With DFT-PBEsol, we obtain for an isolated Cu adatom on Cu(111) with 0.25 ML of Mn substituted into the surface layer (remark: the added element's arrangement is assumed) a nearest Cu neighbor distance in the transition-state geometry of the most favorable hop of 2.28 angstrom, an adatom height at the transition state of the easiest hop, relative to the clean surface's outermost atom of 1.74 angstrom, a Bader charge at the transition state of the lowest-barrier hop of -0.02 e and a Hirshfeld spin moment (absolute value) of the diffusing adatom at the top of the lowest hopping barrier of 0.12 μB.